[r²SCAN on r²SCAN+rVV10 geometries] clean Ir(111) surface, surface Ir atom (bonded to 9 Ir, and to C of the adsorbate; 0.2 Å above the adsorbate-free surface's top heavy atom) beside intact adsorbed CO, coverage 0.98 per nm²: Bader charge of Ir (ground state) = 0.09 e, Bader charge of Ir (with the core hole, counting its charge) = -0.08 e